DFT results

Calculations on Y5AgIn4 (P4/mmm) with r2SCAN meta-GGA yield a lattice constant a of 3.585 Å, a lattice constant c of 20.19 Å, a density of 6.474 g/cm³, a mean distance to the nearest neighbour of 3.224 Å and a shortest distance between two atoms of 3.123 Å.
Calculations on the Au(Pd) defect (next to 2 Mn, 2 Ni and 8 Pd) in MnNiPd6 (P4/mmm, No. 123) (on 1 of 24 sublattice sites) with r2SCAN meta-GGA yield a lattice constant a of 3.873 Å, a lattice constant c of 7.769 Å and a mean distance from the doped site to its 12 nearest neighbours of 2.762 Å.
With r2SCAN meta-GGA, we obtain for the Cr(Ge) defect (site 2 of 2) in 4H-germanium (on 1 of 32 sublattice sites) a lattice constant a of 4.006 Å, a lattice constant c of 13.16 Å, a mean distance from the doped site to its 4 nearest neighbours of 2.453 Å and a change in volume per atom of 0.328 %.
With r2SCAN meta-GGA, we obtain for Al6Cu5Ni (Cmmm, No. 65) a lattice constant a of 4.200 Å, a lattice constant b of 12.58 Å, a lattice constant c of 5.754 Å, a density of 5.880 g/cm³, a mean distance to the nearest neighbour of 2.525 Å and a shortest distance between two atoms of 2.505 Å.
With r2SCAN meta-GGA, we obtain for Ga2In2O8Sn (C2/m, No. 12) a lattice constant a of 11.66 Å, a lattice constant b of 3.164 Å and a lattice constant c of 10.20 Å.
Calculations on the Si(As) defect in As3Ca5 (P63/mcm, No. 193) (x_Si = 16.7%) with r2SCAN meta-GGA yield a lattice constant a of 8.568 Å, a lattice constant c of 6.737 Å, a mean distance from the doped site to its 7 nearest neighbours of 3.049 Å and a change in volume per atom of 0.723 %.
With r2SCAN meta-GGA, we obtain for C substituting for N (next to 1 Al) in In3AlN3P (P3m1) (1 in 12) a lattice constant a of 3.551 Å, a lattice constant c of 12.05 Å, a mean distance from the doped site to its nearest neighbour of 1.909 Å and a change in volume per atom of 0.464 %.
With r2SCAN meta-GGA, we obtain for GaRhRuTa (I-4m2, No. 119) a lattice constant a of 4.151 Å and a lattice constant c of 6.813 Å.
Calculations on As2Bi6S11Sb (Cm, No. 8) (middle one of the dopant pairs) with DFT (PBEsol) yield a lattice constant a of 19.77 Å, a lattice constant b of 10.92 Å, a lattice constant c of 13.87 Å and a shortest distance between the two Sb atoms of 4.258 Å.
Calculations on Al8Fe4Zr (I4/mmm, No. 139) with DFT (PBEsol) yield a lattice constant a of 8.510 Å and a lattice constant c of 4.932 Å. When it is measured, a = 8.631, c = 5.015 Å.
With r2SCAN meta-GGA, we obtain for the Zr(Hf) defect in GaHf2N (R-3m, No. 166) (on 1 of 14 sublattice sites) a lattice constant a of 3.206 Å, a lattice constant c of 20.77 Å, a mean distance from the doped site to its 3 nearest neighbours of 2.331 Å and a change in volume per atom of 0.303 %.
Calculations on Al2Ga3N3P2 (R3m, No. 160) with r2SCAN meta-GGA yield a lattice constant a of 3.419 Å, a lattice constant c of 42.76 Å, a density of 4.224 g/cm³, a mean distance to the nearest neighbour of 2.016 Å and a shortest distance between two atoms of 1.887 Å.
With r2SCAN meta-GGA, we obtain for the Ti(Nb) defect (site 3 of 3) in CaNb3O8 (P1, No. 1) (on 1 of 9 sublattice sites) a lattice constant a of 3.896 Å, a lattice constant b of 6.843 Å, a lattice constant c of 6.948 Å, a mean distance from the doped site to its 6 nearest neighbours of 2.022 Å and a change in volume per atom of -0.887 %.
With r2SCAN meta-GGA, we obtain for the Sn(Ge) defect in ordered Pt2Ge0.5Si0.5 (P4/mmm, No. 123) (on 1 of 4 sublattice sites) a lattice constant a of 3.950 Å, a lattice constant c of 6.308 Å, a mean distance from the doped site to its 8 nearest neighbours of 2.669 Å and a change in volume per atom of 2.306 %.
Calculations on the Sn(As) defect in chalcopyrite magnesium silicon arsenide (x_Sn = 5%) with HSE06 hybrid DFT yield a lattice constant a of 5.947 Å, a lattice constant c of 10.76 Å, a mean distance from the doped site to its 4 nearest neighbours of 2.692 Å and a change in volume per atom of 1.545 %.
Calculations on AuIn4Pd7 (Cm, No. 8) (distant dopant pair) with r2SCAN meta-GGA yield a lattice constant a of 11.38 Å, a lattice constant b of 8.460 Å, a lattice constant c of 10.03 Å and a shortest distance between the two Au atoms of 4.068 Å.